Computed values

[In(NH2OH)3(H2O)3]³⁺ complex in water, octahedral, singlet, ligand bound by 3 O on N, protonated at amine N ×3; ligand, in any protonation state: hydroxylamine / B3LYP-D4/C-PCM with no outer waters / bond length from In to the ligand's O on N 2.172 Å / length of the shortest In–OH₂ bond 2.216 Å / length of the longest indium–water bond 2.223 Å